Simulation summary

Q: What does DFT-LDA give for HfZr2Se3Te2S (Cm) (remark: doubtful: it includes the strain energy of another functional's geometry)?
A: The formation energy referenced to the Cm phases of HfZr2Se3Te3 and HfZr2Se3S3 is 9.562 meV/atom.